Zr2HfN in Immm
functional: PET-MAD-S 1.6 (machine-learned potential)
remark: without LO-TO splitting
highest-frequency Γ mode without LO–TO splitting: 541 1/cm

F₄La₂S₂Sr in I4/mmm, #139, biaxial ε∥ = -0.5%, (001) plane
functional: PET-MAD-S 1.6 (machine-learned potential)
average volume per atom: 18 A^3/atom

ordered CdIn₁.₅Al₀.₅O₄ in R-3m, #166
functional: PET-OMAD-S (machine-learned potential)
single-crystal elastic constant C44: 43.97 GPa
Hill-averaged Poisson ratio: 0.369
longitudinal sound velocity vl (polycrystalline): 5.450 km/s
transverse elastic wave velocity in the polycrystal: 2.483 km/s
θD from the mean sound velocity: 354.4 K

silicon diselenide (SiSe₂) in P3₂21, #154
functional: DFT (LDA)
εs: 12

Cd₆S₄SeTe in P3m1, #156
functional: r²SCAN+D4
E_f: -0.8 eV atom⁻¹

MgNb₂Ni₃ intermetallic in P4/mmm, #123, same cell size and shape as MgNb₂Ir₃
functional: PET-OMat-S (machine-learned potential)
lowest optical phonon frequency at Γ (imaginary shown as negative): 68.46 1/cm

CdZn4Te5 in R3m
functional: DFT-r2SCAN
ρ_calc: 5.629 g/cm3
mean nearest-neighbour (NN) spacing: 2.664 Å
a: 4.374 Å
length of lattice vector c: 54.05 Å
avg. NN distance at the Te site (4 neighbors): 2.688 Å

CHf₄N₃ in Cmmm, #65
functional: DFT-r2SCAN
E_f: -1.8 eV atom⁻¹